{"formula": "ZnHf4O2S", "sg": "P-6m2, hexagonal", "xc": "MACE-MPA-0 (machine-learned potential)", "ΔEf [eV/atom]": -1.53}
{"formula": "NbAlPb2O6", "sg": "Pmm2, orthorhombic", "xc": "SCAN+rVV10", "ΔEf [eV/atom]": -2.43}
{"formula": "TaRbF6", "sg": "Fm-3m, cubic", "xc": "GW (G0W0 from r2SCAN)", "theoretical smallest direct gap [eV]": 11.41}
{"formula": "KCsSb2SSe3", "sg": "P1, triclinic", "case": "-0.75% equibiaxial strain in (001)", "xc": "r2SCAN meta-GGA", "static k value": 16.6}
{"formula": "Al3Rh2Mn", "sg": "P4/mmm, tetragonal", "xc": "PET-OMat-S (machine-learned potential)", "bulk modulus B0 [GPa]": 151}
{"formula": "SnSc2SiO7", "sg": "Cm, monoclinic", "xc": "r2SCAN meta-GGA", "crystal density [g/cm³]": 4.091, "average nearest-neighbor distance [Å]": 1.816, "a-axis lattice constant [Å]": 6.482, "b [Å]": 8.741, "lattice parameter c [Å]": 5.106, "interaxial angle β in the conventional cell [°]": 101.9}
{"formula": "chalcopyrite-type BeSiP2", "xc": "GW (G0W0 from r2SCAN)", "theoretical smallest direct gap [eV]": 1.941}
{"formula": "NbHfC2", "sg": "R-3m, rhombohedral", "case": "+2% equibiaxial strain in (11-20)", "xc": "HSEsol", "remark": "doubtful: the average over energy may be far from the value at the Fermi level itself, and can even change the other way", "electronic DOS in a window of about ±0.2 eV centered on the Fermi energy [states/eV per atom]": 0.281}
{"formula": "SnPb3O", "sg": "Pm-3m, cubic", "xc": "DFT (PBEsol)", "volume per atom [A^3/atom]": 24.9}
{"formula": "Sr4NiPtCu2P4", "sg": "Imm2", "case": "+1% biaxial strain in the (001) plane", "xc": "MACE-MPA-0 (machine-learned potential)", "volume per atom [A^3/atom]": 21.4}
{"formula": "Ba3P2O2Se6", "sg": "P-3m1", "case": "+1.5% biaxial strain in the (0001) plane", "xc": "r2SCAN+SOC", "theoretical VBM–CBM gap [eV]": 1.46}
{"formula": "ZnSc2La", "sg": "P4mm, tetragonal", "xc": "r2SCAN meta-GGA", "ΔEf [eV/atom]": -0.12}
{"formula": "AuLi2Cl", "sg": "Fm-3m, cubic", "xc": "DFT (PBEsol)", "remark": "doubtful: the cell is unstable against strain in DFT", "elastic stiffness constant C11 [GPa]": 91.37, "elastic stiffness constant C12 [GPa]": 6.60, "elastic stiffness constant C44 [GPa]": -6.66}
{"formula": "Cr3Si", "sg": "Fm-3m", "case": "-1.6% uniaxial strain along [001]", "xc": "r2SCAN meta-GGA", "remark": "doubtful", "electronic DOS in a window of about ±0.2 eV centered on the Fermi energy [states/eV per atom]": 0.625, "average vF [10⁵ m/s]": 2.533, "near-EF spin polarization [%]": -99.97, "largest local spin magnetic moment μ_spin [μ_B]": 2.008, "total energy per atom referenced to zero strain [meV atom⁻¹]": 1.814, "σ_uniaxial (tensile > 0) [GPa]": -3.175}
{"formula": "InScNa2Cl6", "sg": "R3, rhombohedral", "case": "same cell size and shape as Na2ScInBr6", "xc": "r2SCAN meta-GGA", "average nearest-neighbor distance [Å]": 2.674, "average distance from the Cl site to the atoms in its nearest-neighbour shell [Å]": 2.826}
{"formula": "AlCu", "sg": "Pm-3m, cubic", "case": "(001)-plane biaxial strain: +2.4%, cell clamped out of plane", "xc": "r2SCAN meta-GGA", "electronic DOS in a window of about ±0.2 eV centered on the Fermi energy [states/eV per atom]": 0.308, "average vF [10⁵ m/s]": 9.002, "mean biaxial stress (tension positive) [GPa]": 5.075}